Computed values

With DFT-r2SCAN, we obtain for an O atom (bonded to 2 Ga and 2 Zn; 2.69 Å from the defect) at an O vacancy holding two H (charge 0; as two H on metals; the missing O was bonded to 2 In, 1 Ga and 1 Zn; nearest metals Ga at 2.1 Å, In at 2.2 Å, Zn at 2.3 Å, In at 2.5 Å and Zn at 3.2 Å) in InGaZnO₄ with an amorphous structure (remark: not checked against measurements; a learned potential made the glass; with the core hole its sign may differ) an initial-state O 1s core-level binding energy shift relative to the O average in the defect-free film of 0.26 eV and an initial-state contribution to the O 1s binding energy shift, referenced to the same atom with no defect present of -0.18 eV.